Calculations on O-atom loss on electron ionization of gaseous SiOFBr (products: SiFBr⁺ + O + 2 e⁻) with B2GP-PLYP-D3(BJ)//ωB97X-D3(BJ) (remark: not checked against measurements) yield a reaction threshold energy from thermochemistry at 0 K of 15.15 eV.
Calculations on interstitial Pt in B-Ta2O5 (C2/c) (with the pure elements as reservoirs) with rev-vdW-DF2 with HSE06 band edges (remark: a lower state may be missing; an unsure finite-size correction; not checked against measurements) yield a defect formation energy at mid-gap of 2.36 eV and a thermodynamically stable charge state at EF = E_VBM + Eg/2 of 4 e.
Calculations on wurtzite GaN with Zn on 8.33% of the cation sites and Sn on 8.33% of the cation sites (stress-free, one quasi-random Ga40Zn4Sn4N48 cell) with r²SCAN+rVV10 yield an ECN of Ga of 4.0, a mean Ga bond length of 1.947 Å, an ECN of Zn of 4.0, a mean Zn bond length of 2.027 Å, an ECN of Sn of 4.0 and a mean Sn bond length of 2.049 Å.
With PBE0-D3(BJ) on r²SCAN+rVV10 geometries, we obtain for the reaction Si-OH + HF → Si-F + H2O of one molecule with one Si-OH bond in amorphous SiO₂ with one OH group per six Si atoms (Si₃₆O₇₅H₆ model) (at one 1.62 Å bond picked for a low transition state, with the attacked Si bonded to 4 O, and the leaving O to 1 H and 1 Si at an angle of 118° to the bond) (remark: the glass is a bond-switching model) a calculated Eg(Γ) before the molecule arrives of 8.32 eV, a calculated Γ-point band gap of the supercell in the pre-reaction complex of 8.27 eV and a calculated band gap Eg of the simulation cell (Γ point, product) of 8.34 eV.
Calculations on the transition state in the aqueous oxidation of the Si-H bond of SiH(SiH3)2-H (a cluster model of silicon) by HOCl (3 further explicit waters, etchant at 1 mol/L, one-step oxidation; at this point: Si-O forms, H-O forms, Si-H breaks, O-Cl breaks and 2 H transfers) with B3LYP-D4/C-PCM yield an interatomic distance r(Si-H) for the bond to the departing group of 1.614 Å, a magnitude of the imaginary frequency ν‡ of 714 cm⁻¹, a Si···O distance for the bond being formed of 2.901 Å and a bond angle between the attacking and departing groups of 9 degrees.
With LAK on r²SCAN geometries, we obtain for Nb-substituted InGaZnO₄ (R3m, 25% of the Zn sublattice, 3.1×10²¹ cm⁻³) (crystal with Ga and Zn in separate layers, periodic array of neutral dopants, at the undoped r2SCAN lattice, no spin-orbit coupling) (remark: not checked against measurements) a carrier group velocity at the Fermi surface divided by that of the pristine host band, corrected for the array's zone folding of 0.99, a spectral weight of the unfolded band at the Fermi surface of 95 %, a fraction of the band's weight on niobium at the Fermi surface of 1.9 % and a contribution of the replaced host atom to the band at the Fermi surface before doping of 2.0 %.
Calculations on the reaction O-H* + MoCl5 → O-MoCl4* + HCl at a full inhibitor layer of butanoic acid (bound by nPrCOOH + OH* → C4H7O2* + H2O; 3.4 per nm²), less one molecule per cell, on a-SiO₂ with an OH site density of 4.1 sites/nm² (1.45 nm² cell) with r²SCAN+rVV10 (remark: an unconfirmed saddle; one patch of a glass that a learned potential made; the slab has a lower form) yield a Bader charge of the reacting Mo atom at the transition state of 2.20 e and a Bader charge of the reacting Cl atom at the transition state of -0.35 e.
With ωB97X-D3(BJ), we obtain for gaseous AlMe(NEt2)⁺ (singlet, cation of: (diethylamido)(methyl)aluminium) a centre-to-ligand Al–C distance of 1.905 Å, an interatomic distance d(Al-N) of 1.727 Å and a C–Al–N valence angle of 179 degrees.